{"formula": "the gas-phase dissociative ionization e⁻ + SbHCl → SbH + Cl⁺ + 2 e⁻", "xc": "CCSD(T)//ωB97X-D3(BJ)", "remark": "not checked against measurements", "E_th (thermochemical, 0 K) [eV]": 15.95}
{"formula": "gas-phase dissociative electron attachment e⁻ + Ru(allyl)Br(CO)2 → Ru(allyl)Br(CO)⁻ + CO", "xc": "B2GP-PLYP-D3(BJ)//ωB97X-D3(BJ)", "remark": "not checked against measurements", "E_th (thermochemical, 0 K) [eV]": -0.47}
{"formula": "the gas-phase dissociative ionization e⁻ + GaCl2(Me-amd) → GaCl2 + Me-amd⁺ (rearranged) + 2 e⁻", "case": "Me-amd: N,N'-dimethylacetamidinato", "xc": "r2SCAN-D4//ωB97X-D3(BJ)", "remark": "not checked against measurements", "E_th (thermochemical, 0 K) [eV]": 12.16}
{"formula": "the gas-phase dissociative electron attachment e⁻ + SiH3(StBu) → SiH2(StBu)⁻ + H", "xc": "PBE0-D3(BJ)//ωB97X-D3(BJ)", "remark": "not checked against measurements", "E_th (thermochemical, 0 K) [eV]": 1.95}
{"formula": "the gas-phase dissociative ionization e⁻ + CF3OCF=CF2 → CF3OCFCF⁺ + F + 2 e⁻", "case": "parent molecule: perfluoro(methyl vinyl ether)", "xc": "ωB97M-V//ωB97X-D3(BJ)", "remark": "a ground state's spin is unsure", "E_th (thermochemical, 0 K) [eV]": 14.95}
{"formula": "ionizing collision of an electron with a free BH(OH) molecule producing B(OH) + H⁺ + 2e", "xc": "PBE0-D3(BJ)//ωB97X-D3(BJ)", "remark": "not checked against measurements", "E_th (thermochemical, 0 K) [eV]": 16.14}
{"formula": "gas-phase dissociative ionization e⁻ + HfCl3(SMe) → HfCl2(SMe)⁺ (rearranged) + Cl + 2 e⁻", "xc": "CCSD(T)//ωB97X-D3(BJ)", "remark": "not checked against measurements", "E_th (thermochemical, 0 K) [eV]": 12.48}
{"formula": "gas-phase dissociative ionization e⁻ + Hguan → (CH3)2CHNHC(N(CH3)2)NC(CH3)2 + H⁺ + 2 e⁻", "case": "parent molecule: N,N'-diisopropyl-N'',N''-dimethylguanidine", "xc": "B2GP-PLYP-D3(BJ)//ωB97X-D3(BJ)", "remark": "this method's mean absolute error is over its lab check's limit", "E_th (thermochemical, 0 K) [eV]": 17.31}
{"formula": "gas-phase dissociative electron attachment e⁻ + HfCpF3 → HfF3 + Cp⁻", "xc": "ωB97M-V//ωB97X-D3(BJ)", "remark": "not checked against measurements", "E_th (thermochemical, 0 K) [eV]": 2.65}
{"formula": "the gas-phase dissociative electron attachment e⁻ + TiCl3(O2CH) → TiCl2(O2CH) + Cl⁻", "xc": "B2GP-PLYP-D3(BJ)//ωB97X-D3(BJ)", "remark": "not checked against measurements", "E_th (thermochemical, 0 K) [eV]": -0.12}
{"formula": "the gas-phase dissociative ionization e⁻ + GaMe(OSiMe3) → Ga(OSiMe3) + CH3⁺ + 2 e⁻", "xc": "B2GP-PLYP-D3(BJ)//ωB97X-D3(BJ)", "remark": "not checked against measurements", "E_th (thermochemical, 0 K) [eV]": 10.53}
{"formula": "the gas-phase dissociative ionization e⁻ + Ge(O)H2 → Ge(O)H⁺ (rearranged) + H + 2 e⁻", "xc": "r2SCAN-D4//ωB97X-D3(BJ)", "remark": "not checked against measurements", "E_th (thermochemical, 0 K) [eV]": 8.68}
{"formula": "gas-phase ion-pair formation e⁻ + GaCl2(NEt2) → GaCl(NEt2)⁺ + Cl⁻ + e⁻", "xc": "ωB97M-V//ωB97X-D3(BJ)", "remark": "not checked against measurements", "E_th (thermochemical, 0 K) [eV]": 7.45}
{"formula": "the gas-phase dissociative electron attachment e⁻ + SeMe(NHMe) → Se(NHMe)⁻ + CH3", "xc": "ωB97M-V//ωB97X-D3(BJ)", "remark": "not checked against measurements", "E_th (thermochemical, 0 K) [eV]": 0.93}
{"formula": "dissociative electron attachment to gas-phase SiI yielding I⁻ and Si", "xc": "ωB97M-V//ωB97X-D3(BJ)", "remark": "not checked against measurements", "E_th (thermochemical, 0 K) [eV]": 0.06}
{"formula": "the gas-phase dissociative ionization e⁻ + SiMe(OH)3 → Si(OH)3⁺ + CH3 + 2 e⁻", "xc": "ωB97M-V//ωB97X-D3(BJ)", "remark": "not checked against measurements", "E_th (thermochemical, 0 K) [eV]": 10.81}